First-principles data

GGA-PBEsol predicts that LaHfNO2 [Pmma] (at 2.5 GPa) has a volume of 13.6 Å³ per atom.
PET-OMat-S+D3(BJ) (machine-learned potential) gives CaMn2O8 [P-3m1, trigonal] a volume of 14.9 Å³ per atom.
GGA-PBEsol predicts that Sb5Ga2P6As [R3m, rhombohedral] has a volume of 27.8 Å³ per atom.
r²SCAN predicts that SrMgNiPdSi2 [P2_1/m, monoclinic] has a volume of 18.4 Å³ per atom.